Calculated properties

With DFT (r2SCAN), we obtain for a neutral C interstitial defect (C(i)) in intermetallic Ni3Zn4 in P6_3/m (28-atom cell, Ni-rich growth conditions) a formation energy of 2.0 eV. Calculations on an isolated sheet of Ga2TeSe in P6_3mc (1L nanosheet) with HLE16 (remark: doubtful) yield an electron affinity (EA) of 5.2 eV. Calculations on NpSbSe in P4/nmm with hybrid DFT (HSE06) yield a largest local magnetic moment (spin contribution) of 3.688 Bohr magnetons. With r²SCAN+D3(BJ), we obtain for a Cd substitutional on Ti (CdTi) in geikielite (MgTiO3) (25% Cd doping) a total spin magnetic moment of the cell of 2 Bohr magnetons and a largest local magnetic moment (spin contribution) of 0.476 Bohr magnetons. Calculations on a neutral Y vacancy (VY) (site 2 of 3) in Y5SiSe5 in P-1 (calculated in a cell of 33 atoms) with DFT (PBEsol) (remark: doubtful: it relaxed to a cell whose proportions differ from the given one's by over 8%) yield a density of states within about 0.4 eV of the Fermi energy of 0.163 states/eV per atom. Calculations on the (110) surface of Hf2ZrCoCu2Al3 in Amm2 (3.7 Å film) with hybrid DFT (HSE06) yield a computed minimum vertical band gap of 0.188 eV. With DFT (r2SCAN), we obtain for a Fe substitutional on Ni (FeNi) (site 2 of 3) in intermetallic Sr2Ni4Ga3Sn in C222 (1-in-12 replacement) a lattice parameter a of 6.094 Å, a unit-cell parameter b of 6.140 Å, a c-axis lattice parameter of 9.867 Å, a mean dopant-site bond length (CN = 4) of 2.462 Å and a relative variation of the volume per atom of 0.667 %. With DFT (r2SCAN), we obtain for Sc6FeCoAg4 in Amm2 a formation energy per atom of -0.2 eV/atom. Calculations on a Ge substitutional on Ga (GeGa) in gallium sulfide (GaS) in R-3m (1-in-14 replacement) with r²SCAN+D3(BJ) yield a total spin magnetic moment of the cell of 1 Bohr magnetons and a largest local magnetic moment (spin contribution) of 0.167 Bohr magnetons. Calculations on a Bi substitutional on As (BiAs) in Sc4Sb2AsTe in P2/m (1-in-4 replacement) with hybrid DFT (HSE06) yield a density of states within about 0.4 eV of the Fermi energy of 0.269 states/eV per atom. Calculations on the (11-20) surface of Ti2InN in R-3m (6.1 Å film) with r²SCAN+SOC yield a work function of 3.5 eV. Calculations on intermetallic Zr13V2Ni12Al3 in Pm (well-separated dopants) with DFT (r2SCAN) yield a density of states within about 0.4 eV of the Fermi energy of 0.756 states/eV per atom, a spin polarisation in the vicinity of the Fermi level of 2.21 %, a total spin magnetic moment of the cell of 3.747 Bohr magnetons and a largest local magnetic moment (spin contribution) of 2.366 Bohr magnetons. Calculations on a sheet of WMoS3Te in Cm (1 layer) with PET-MAD-S 1.6+D3(BJ) (machine-learned potential) yield a formation energy per atom of -0.7 eV/atom. With MVS, we obtain for the (101) face of intermetallic Ag2In2Sn in P4/mbm (d_slab = 7.6 Å) (remark: doubtful) a density of states within about 0.2 eV of the Fermi energy of 0.320 states/eV per atom. With r²SCAN+D3(BJ), we obtain for a Bi substitutional on Sn (BiSn) in hafnium tin sulfide (HfSnS4) in C2/m (1-in-6 replacement) a substitution energy of 1.2 eV. Calculations on the (10-10) face of rubidium molybdenum selenide (RbMo3Se3) in P6_3/m (d_slab = 8.0 Å) with DFT (r2SCAN) yield an E_surf of 0.2 J/m2.